First-principles data

r²SCAN run on Zr2MgSiSb2 in P-4m2, no. 115 finished: formation energy = -0.41 eV/atom
DFT-LDA run on Zn2Ni2Y in I4/mmm, no. 139 finished: formation energy = -0.32 eV/atom
HSEsol run on BaTlPO4 in Pnma, no. 62 finished: formation energy = -2.52 eV/atom
r2SCAN+rVV10 run on PdCa2I2 in P-3m1, no. 164 finished: formation energy = -1.20 eV/atom